Formula; Space group; Method; Computed electronic band gap [eV]
orthorhombic FeCdGa5; Ama2, orthorhombic; r2SCAN; 0.00